Simulation summary

Within r2SCAN+rVV10, Na$_2$PmHoSe$_4$ (No. 10) is found to have a m*$_h$,a of 0.66 m_0, a hole mass along the b-axis of 0.66 m_0 and an effective hole mass along the ab-plane normal of 1.9 m_0.

Within r2SCAN+rVV10, C$_{30}$H$_{34}$N$_8$O$_8$ (No. 2) is found to have an average net Bader charge per C atom of 0.39 e, an average net Bader charge per H atom of 0.20 e, an average net Bader charge per O atom of -1.25 e and an average net Bader charge per N atom of -1.07 e.

Within r2SCAN + spin-orbit coupling, Ca$_4$PI$_5$ (No. 12) is found to have a valence-band spin splitting of 0.00 meV, a k-linear spin-splitting coefficient of the valence band of 0.00 eV Å, a conduction-electron spin splitting of 0.00 meV and a linear spin-splitting coefficient of the conduction band of 0.00 eV Å.

Rb3Sm2TbTe6 (C2/m) was studied in r2SCAN+rVV10 (remark: 4f levels left out), where its energy above the convex hull equals 0.0 meV atom⁻¹, its ρ equals 5.46 g/cc and its E$_{form}$ (SOC) equals -1.650 eV/atom.

Within r2SCAN, YCo$_2$Zn$_3$ (No. 74) is found to have a shear modulus of elasticity of 53.0 GPa, an E-modulus of 137 GPa, a Poisson's ratio ν of 0.29, a ρ of 7.25 g/cc, a bulk modulus under hydrostatic loading of 108 GPa and an A$_U$ of 0.04.

KNiPaTe$_3$ (No. 11) was studied in r2SCAN+rVV10, where its local magnetic moment on Ni equals -0.25 μ_B and its local magnetic moment on Pa equals 0.33 μ_B.

Within r2SCAN, YNiGa$_3$ (No. 119) is found to have a R(450 nm) of 48 %, a R(550 nm) of 47 %, a R(633 nm) of 45 % and a R(650 nm) of 45 %.

Within r2SCAN, Ca2Ag5Zn4 (Immm) is found to have a mean Bader atomic volume of calcium of 14.8 Å³, a mean Bader atomic volume of silver of 23.5 Å³ and a mean Bader atomic volume of zinc of 17.8 Å³.